PET-MAD-S 1.6 (machine-learned potential) run on Pt₃Rh [Pm3̄m, #221], (111) surface, t_film = 9.0 Å finished: surface energy = 1.80 J/m²